We ran r2SCAN+rVV10 on an amorphous solid of 61.0% B2O3, 30.0% BaO, 9.0% Al2O3 by moles (remark: a learned potential made the glass) and found that its harmonic specific heat at 100 K is 0.258 J/(g K), its harmonic specific heat at 150 K is 0.360 J/(g K), its harmonic specific heat at 200 K is 0.448 J/(g K), its harmonic specific heat at 250 K is 0.526 J/(g K), its harmonic specific heat at 300 K is 0.594 J/(g K) and its harmonic specific heat at 400 K is 0.704 J/(g K).

When a-Zr24.7Hf6.7Si2O66.7 is calculated with r2SCAN+rVV10 (remark: a learned potential made the glass), the harmonic specific heat at 500 K is 0.485 J/(g K) and the harmonic specific heat at 600 K is 0.502 J/(g K).

When amorphous Zr58Si23Ti19 oxide is calculated with r2SCAN+rVV10 (remark: a learned potential made the glass), the harmonic specific heat at 100 K is 0.199 J/(g K), the harmonic specific heat at 150 K is 0.315 J/(g K), the harmonic specific heat at 200 K is 0.407 J/(g K), the harmonic specific heat at 250 K is 0.477 J/(g K), the harmonic specific heat at 300 K is 0.530 J/(g K) and the harmonic specific heat at 400 K is 0.601 J/(g K).

We ran r2SCAN+rVV10 on amorphous Si62H24N7O7 at 2.322 g/cm³ (remark: a learned potential made the glass) and found that its harmonic specific heat at 100 K is 0.291 J/(g K), its harmonic specific heat at 150 K is 0.460 J/(g K), its harmonic specific heat at 200 K is 0.602 J/(g K), its harmonic specific heat at 250 K is 0.715 J/(g K), its harmonic specific heat at 300 K is 0.802 J/(g K) and its harmonic specific heat at 400 K is 0.922 J/(g K).